Calculated properties

| Crystal | Case | Method | Remark | Result |
|---|---|---|---|---|
| amorphous gallium zinc oxide with an atomic Ga:Zn ratio of 1:5 | Zn atom (with a share of the trapped electrons; neighbours O at 1.92, 1.99 and 2.26 Å; nearest metal Zn at 2.49 Å; 3.47 Å from the defect) at interstitial H (charge -1; as a hydroxyl; nearest metals Zn at 2.4 Å, Zn at 2.4 Å, Zn at 2.5 Å, Ga at 2.6 Å and Zn at 2.8 Å) | HSE06 on r2SCAN geometries | such values missed their lab check; a learned potential made the glass; metals trap two of the electrons, and in HSE06 such forms are almost never as stable as charge +1 | C_Q(⁶⁷Zn) 33.0 MHz; quadrupolar asymmetry 0.36 |
| amorphous Ga-Zn oxide (Ga:Zn = 1:2) | Zn atom (bonded to 4 O; 3.82 Å from the defect) at interstitial H (charge +1; as a hydroxyl; nearest metals Zn at 2.3 Å, Zn at 2.4 Å, Ga at 2.5 Å, Zn at 2.5 Å and Zn at 2.5 Å) | HSE06 on r2SCAN geometries | such values missed their lab check; a learned potential made the glass | C_Q(⁶⁷Zn) 29.7 MHz |